Calculated properties

- unsupported (011) nanosheet comprising 8 cationic layers of m-HfO₂ (P21/c), with 5 H2O taken up on each face per 37 Å² cell: one-shot HSE06 on r²SCAN+rVV10 orbitals and geometries (remark: the same calculation in r2SCAN+rVV10 missed its lab check) surface energy γ (mean of both faces, relative to the crystal and free H2O at 0 K) -0.61 J/m^2, integral adsorption energy per H₂O, starting from the uncovered film (negative for exothermic uptake) -1.036 eV
- freestanding ZrO₂ membrane with (100) faces and 8 cation layers, derived from the tetragonal P42/nmc polymorph, indexed on a 3.6 × 3.6 × 5.2 Å cell, 1×2 cell, bare: PBEsol on r²SCAN+rVV10 geometries (remark: not checked against measurements; it may have no barrier to the lower form; only metastable) surface energy γ (mean of both faces) 1.46 J/m^2, total energy relative to the bulk m-phase (P21/c) 506.1 meV per cation, abs(E_vac(top face) − E_vac(bottom face)) 0.39 eV